Computed values

| formula | system | method | remark | result |
|---|---|---|---|---|
| otherwise adsorbate-free AlSb(110) surface | reaction CH3* + H* → CH4(g) (recombinative desorption) at two bonded surface atoms (Al-CH3 and Sb-H), in-plane supercell area 1.61 nm² | ωB97M-V//r²SCAN+rVV10 | not checked against measurements | reaction energy (to the separated products) 0.01 eV; reaction energy (to the adsorbed products, before desorption) -0.22 eV; desorption energy of the gaseous product 0.23 eV |
| hydroxylated rutile SnO₂(110) with terminal OH at 4.7 nm⁻² and bridging OH at 4.7 nm⁻² | reaction O-H* + GaCl3 → O-GaCl2* + HCl (first ligand exchange), in-plane supercell area 1.29 nm² | rev-vdW-DF2//r²SCAN+rVV10 | not checked against measurements; sensitive to the slab's thickness | reaction energy (from the separated reactants to the separated products) -0.20 eV; reaction energy (from the separated reactants to the separated products, at the best site found) -0.55 eV; reaction energy (from the separated reactants to the adsorbed products, before desorption) -0.56 eV; desorption energy of the gaseous product 0.36 eV |